First-principles data

MACE-MPA-0 (machine-learned potential) run on Co₄InAuSe₈ (space group F-43m) (remark: without LO-TO splitting) finished: highest optical phonon frequency at Γ = 263 cm⁻¹
HSE06 run on AlIn₂P₃ (space group P3m1), ε = +1.6% along [0001], all other strain components zero finished: computed smallest direct gap = 1.745 eV
PBEsol run on MgZn2O3 (space group I-4m2), +1% biaxial strain in the (100) plane, other dimensions held finished: lowest ω_opt(Γ) (< 0 if imaginary) = 115.3 cm⁻¹, mean electronic dielectric constant ε_∞ = 4.270, long-wavelength index of refraction (isotropic average) = 2.066
PBEsol run on Cu₃CdO₄ (space group Pm) finished: volume per atom = 11.9 Å^3/atom
SevenNet-l3i5 (machine-learned potential) run on Cd₂VGe (space group P4/mmm) finished: bulk elastic modulus = 67 GPa
LDA run on ZrTiO4 (space group P21), +3% uniaxial strain along [010] finished: lattice parameter a = 4.837 Å, lattice constant b = 5.181 Å, lattice parameter c = 5.001 Å, ρ = 5.445 g cm⁻³, mean nearest-neighbor separation = 1.994 Å, shortest Zr–neighbor distance in the first coordination shell = 2.026 Å; vs lab value: unstrained ZrTiO4 (orthorhombic, Pbcn): density 5.15 g/cm³ (theoretical density from unit cell)
PBE run on AlBi₃O₆ (space group R3), biaxially strained by -3% in the (0001) plane finished: ε_⊥ (normal to the (0001) plane) = 4.591 %
PBEsol run on CoSb₂O₆ (space group P4₂/mnm) finished: lattice parameter a = 4.660 Å, lattice parameter c = 9.378 Å, ρ = 6.499 g cm⁻³, mean nearest-neighbor separation = 2.006 Å; vs lab value: a = 4.64, c = 9.25 Å (trirutile)
PBE+D3(BJ) run on trigonal Se (space group P3₂21) finished: lattice parameter a = 4.059 Å, lattice parameter c = 5.134 Å, ρ = 5.369 g cm⁻³, mean nearest-neighbor separation = 2.445 Å, shortest Se–neighbor distance in the first coordination shell = 2.445 Å, maximum first-shell bond length around selenium = 2.445 Å; vs lab value: a = 4.36, c = 4.95 Å (298 K, crystalline), density 4.81 g/cm³ (hexagonal chains, 298 K)
PBEsol run on ordered In₀.₅Ga₀.₅As (space group P3m1), under biaxial strain of +1.5% in the (11-20) plane, other dimensions fixed finished: mean nearest-neighbor separation = 2.535 Å, shortest In–neighbor distance in the first coordination shell = 2.607 Å, maximum first-shell bond length around indium = 2.669 Å
MS2 run on NaIn (space group Fd-3m) (remark: doubtful: it includes the strain energy of another functional's geometry) finished: formation energy = -0.16 eV per atom
PBEsol run on Ti₂Nb₃Ge₃ (space group P6₃/mcm) finished: ρ = 7.739 g cm⁻³, mean nearest-neighbor separation = 2.614 Å, lattice parameter a = 7.564 Å, lattice parameter c = 5.130 Å, mean distance d_avg of the 15 nearest atoms from the Nb site = 3.023 Å